compound	case	theory	remark	result
N vacancy decorated with 2 H atoms in the interfacial region of Al2SiO5 on GaN(0001)	d = 1.5 Å into GaN, interface 1: Ga-polar GaN(0001)/Al2SiO5	TASK	one site in one model; its depth differs with its charge; the same calculation in HSE06 missed its lab check	transition level above valence band of GaN (+1/-1) 2.72 eV
(V_O + 2H) defect near the interface of SiO2 on the polar surfaces of GaN	amorphous SiO2 on GaN(000-1) (N face), interface no. 2, 1.4 Å from the interface into the SiO2	HISS	one site in one model; a metastable level in HSE06; includes a wider rearrangement of the stack; the same calculation in HSE06 missed its lab check	transition level above valence band of GaN (+2/+1) 3.19 eV
near-interface Ga vacancy, Al2O3 on (0001) GaN	d = 0.8 Å into GaN, interface 1: Ga-polar GaN(0001)/Al2O3	r²SCAN	one site in one model; a metastable level in HSE06; a broken-symmetry spin state; the same calculation in HSE06 missed its lab check	transition level above valence band of GaN (0/-1) 0.56 eV
Si3N4/GaN(1-100) interface with a nearby nitrogen vacancy	d = 5.2 Å from interface 2 into a-Si3N4, local coordination 3 × Si	HSE	one site in one model; a metastable level; its rebonding leaves an atom further out short of a bond; this method missed its lab check	transition level above valence band of GaN (+3/+2) 2.81 eV; transition level below conduction band of GaN (+3/+2) 0.40 eV; transition level above valence band of amorphous Si3N4 (+3/+2) 1.89 eV; transition level below conduction band of amorphous Si3N4 (+3/+2) 2.56 eV; transition level above valence band of GaN (+2/+1) 2.25 eV; transition level below conduction band of GaN (+2/+1) 0.96 eV